Calculated properties

formula & symmetry & case & observed & theory & calculated band gap [eV] \\
\hline
Eu2CuH6 & P-3m1 & - & - & HSE06 & 0.00 \\
kesterite CZTSe & I$\bar{4}$ & +0.75% biaxial strain parallel to (110) & unstrained Cu2ZnSnSe4 (kesterite, I-4): band gap 1.0 eV (approximate value) & HSE06 & 0.76 \\